DFT results

| Formula | Space group | Functional | Result |
|---|---|---|---|
| Cu5NiS4 | Pmmn | DFT (r2SCAN) | Cu 3d PDOS per atom integrated over occupied states 9.7; occupied Cu 3d band centre relative to E_F -2.49 eV; Ni 3d PDOS per atom integrated over occupied states 8.6; occupied Ni 3d band centre relative to E_F -2.41 eV; S 3p PDOS per atom integrated over occupied states 5.0; occupied S 3p band centre relative to E_F -4.60 eV |
| Sn₂OF₂ | #12 | r2SCAN+rVV10 | Sn 5s PDOS per atom integrated over occupied states 1.6; occupied Sn 5s band center relative to the valence band maximum -4.22 eV; Sn 5p PDOS per atom integrated over occupied states 1.1; occupied Sn 5p band center relative to the valence band maximum -3.58 eV; O 2p PDOS per atom integrated over occupied states 5.0; occupied O 2p band center relative to the valence band maximum -3.71 eV |
| Ca₂BiO₂(AsO₄) | #36 | DFT (r2SCAN) | Bi 6s PDOS per atom integrated over occupied states 1.7; occupied Bi 6s band center relative to the valence band maximum -7.80 eV; Bi 6p PDOS per atom integrated over occupied states 1.4; occupied Bi 6p band center relative to the valence band maximum -3.03 eV; As 4s PDOS per atom integrated over occupied states 0.5; occupied As 4s band center relative to the valence band maximum -8.47 eV |
| Cu₃MnGa₂Se₆ | #43 | DFT (r2SCAN) | Ga 4p PDOS per atom integrated over occupied states 1.7; Se 4p PDOS per atom integrated over occupied states 4.7; occupied Se 4p band centre relative to E_F -3.42 eV |
| Rb2PaNpO6 | P4/mmm | DFT (r2SCAN) | Rb 4p PDOS per atom integrated over occupied states 5.9; occupied Rb 4p band center relative to the valence band maximum -10.66 eV; Pa 6d PDOS per atom integrated over occupied states 1.6; occupied Pa 6d band center relative to the valence band maximum -4.66 eV; Pa 5f PDOS per atom integrated over occupied states 1.5; occupied Pa 5f band center relative to the valence band maximum -3.52 eV |
| Cs₂BaHgBr₆ | #14 | r2SCAN+rVV10 | Br 4p PDOS per atom integrated over occupied states 5.7; occupied Br 4p band center relative to the valence band maximum -0.96 eV |
| AcAgOSe | P4/nmm | DFT (r2SCAN) | Ag 4d PDOS per atom integrated over occupied states 9.8; occupied Ag 4d band center relative to the valence band maximum -3.66 eV; Ac 6d PDOS per atom integrated over occupied states 1.2; occupied Ac 6d band center relative to the valence band maximum -3.00 eV; Ac 5f PDOS per atom integrated over occupied states 0.4; occupied Ac 5f band center relative to the valence band maximum -2.39 eV |
| KHgScCl₆ | #163 | r2SCAN+rVV10 | K 3p PDOS per atom integrated over occupied states 6.0; occupied K 3p band center relative to the valence band maximum -11.24 eV; Hg 5d PDOS per atom integrated over occupied states 10; occupied Hg 5d band center relative to the valence band maximum -4.93 eV; Sc 3d PDOS per atom integrated over occupied states 1.5; Cl 3p PDOS per atom integrated over occupied states 5.6 |
| Pu(HSO₄)₂(SO₄) | #2 | r2SCAN+U | Pu 6d PDOS per atom integrated over occupied states 1.4; occupied Pu 6d band center relative to the valence band maximum -5.29 eV; Pu 5f PDOS per atom integrated over occupied states 4.6; occupied Pu 5f band center relative to the valence band maximum -2.00 eV; H 1s PDOS per atom integrated over occupied states 0.4; occupied H 1s band center relative to the valence band maximum -8.43 eV |
| Hf₃Co₈Ga | #160 | DFT (r2SCAN) | Hf 5d PDOS per atom integrated over occupied states 3.2; occupied Hf 5d band centre relative to E_F -2.86 eV; Co 3d PDOS per atom integrated over occupied states 7.8; occupied Co 3d band centre relative to E_F -2.51 eV; Ga 4s PDOS per atom integrated over occupied states 1.2; occupied Ga 4s band centre relative to E_F -7.40 eV |
| La₆Ni₂Rh | #14 | DFT (r2SCAN) | La 5d PDOS per atom integrated over occupied states 2.2; occupied La 5d band centre relative to E_F -1.56 eV; La 4f PDOS per atom integrated over occupied states 0.2; occupied La 4f band centre relative to E_F -1.60 eV; Ni 3d PDOS per atom integrated over occupied states 8.8; occupied Ni 3d band centre relative to E_F -1.99 eV |
| La₃Sb₅O₁₂ | #217 | DFT (r2SCAN) | Sb 5p PDOS per atom integrated over occupied states 1.6; occupied Sb 5p band center relative to the valence band maximum -3.17 eV; O 2p PDOS per atom integrated over occupied states 4.9; occupied O 2p band center relative to the valence band maximum -2.60 eV |
| Cu2GaTe2Se | Cc | r2SCAN+rVV10 | Cu 3d PDOS per atom integrated over occupied states 9.7; occupied Cu 3d band centre relative to E_F -2.51 eV; Ga 4s PDOS per atom integrated over occupied states 1.1; occupied Ga 4s band centre relative to E_F -7.25 eV; Ga 4p PDOS per atom integrated over occupied states 1.8; Te 5s PDOS per atom integrated over occupied states 1.8 |
| Ba6RhAu2S | R3 | DFT (r2SCAN) | S 3p PDOS per atom integrated over occupied states 5.5; occupied S 3p band centre relative to E_F -3.29 eV |
| Rb₂SrZn₂Se₄ | #12 | r2SCAN+rVV10 | Rb 4p PDOS per atom integrated over occupied states 6.0; occupied Rb 4p band center relative to the valence band maximum -10.78 eV; Zn 3d PDOS per atom integrated over occupied states 10; occupied Zn 3d band center relative to the valence band maximum -6.51 eV; Se 4p PDOS per atom integrated over occupied states 5.3; occupied Se 4p band center relative to the valence band maximum -1.74 eV |
| Ba₂ScPaS₆ | #14 | r2SCAN+rVV10 | S 3p PDOS per atom integrated over occupied states 4.8; occupied S 3p band center relative to the valence band maximum -1.62 eV |